Within DFT-r2SCAN, Si(001)/NiSi(212) heterointerface with S atoms occupying Si sites (at a coverage of 1.69 × 10¹⁴ atoms cm⁻²) (remark: the contact is strongly strained; a lone dopant may differ; an idealized interface; this method failed its lab check) is found to have a site energy w.r.t. the main interface site (substitutional, bulk-like Si) of 1.16 eV, a ΔE (substituting for Si in Si atomic layer 7, with respect to the main interfacial site) of 1.52 eV, an energy change on moving the impurity from the main interface site to a substitutional site in the third atomic layer of Si of 0.32 eV, a relative energy (Si site in the 2nd Si atomic layer vs. main interface site) of 0.18 eV, an energy difference, interfacial interstitial minus principal interface site of 0.05 eV and an energy on the substitutional site in the first atomic layer of Si relative to the main interface site of 0.00 eV.
Within a dielectric-dependent hybrid + spin-orbit coupling, LaScO3/PbHf0.75Ti0.25O3 on KNbO3(001) (remark: this method failed a lab check: barrier for electrons) is found to have a conduction-band offset (PbHf0.75Ti0.25O3 minus LaScO3) of -2.404 eV.
Within r2SCAN with HSE06 band edges, Ti3SiC2/SiGe(100) (remark: this method failed its lab check) is found to have an n-type Schottky barrier of 0.55 eV and a p-type Schottky barrier of 0.49 eV.
the CdS1−xSex (x = 0.5)/MgSe heterojunction on a (001) MgSe substrate was studied in HSE06 + spin-orbit coupling, where its conduction-band offset (MgSe minus CdS0.5Se0.5) equals 1.263 eV, its valence-band offset (CdS0.5Se0.5 minus MgSe) equals 0.590 eV, its calculated bandgap of CdS0.5Se0.5 equals 1.672 eV and its calculated bandgap of MgSe equals 3.524 eV.
Within r2SCAN+rVV10 with HSE06 band edges, P63/mmc InGaO3(11-20) on Imma Zn2SnO4(001) [spinel (100)] is found to have a valence-band offset (InGaO3 minus Zn2SnO4) of -0.83 eV and a conduction-band offset (InGaO3 minus Zn2SnO4) of -0.35 eV.
Within DFT-r2SCAN, the amorphous La0.6B0.4O1.5–WS2 monolayer interface (remark: a learned potential made the glass; this method failed its lab check) is found to have an insulator density of 5.107 g/cm³ and an optical permittivity of the dielectric of 3.511.
Rh(111) on HfSi2(101) (C49 structure) was studied in r2SCAN+rVV10, where its interfacial distance equals 1.60 Å.
Sc on 4H-SiC(000-1) was studied in r2SCAN with HSE06 band edges (remark: this method failed its lab check), where its n-type Schottky barrier equals 1.12 eV and its p-type Schottky barrier equals 2.01 eV.
Within DFT-r2SCAN, Re in Ru is found to have a change in stacking fault energy per unit solute concentration of 0.134 mJ/m² per at.%, a stacking-fault formation energy per unit area in the pure metal of 702.062 mJ/m² and a solute misfit volume of 1.091 Å³.
Within r2SCAN+rVV10 with dielectric-dependent hybrid r2SCAN band edges, P-4m2 Ga2AsP(112) [zincblende (110)] on I-42d CuInSe2(110), fit 2 (remark: not checked against measurements) is found to have a valence-band offset (Ga2AsP minus CuInSe2) of -0.04 eV and a conduction-band offset (Ga2AsP minus CuInSe2) of 1.03 eV.
Pnna GeAsSe(001) on Fm-3m Na2Se(110) was studied in r2SCAN+rVV10 with HSE06 band edges, where its valence-band offset (GeAsSe minus Na2Se) equals -0.44 eV and its conduction-band offset (GeAsSe minus Na2Se) equals -1.11 eV.
Within r2SCAN+rVV10, Tb(0001) on KLaO2(0001) is found to have a minimum interfacial distance of 4.36 Å and an interfacial dipole of 1.53 eV.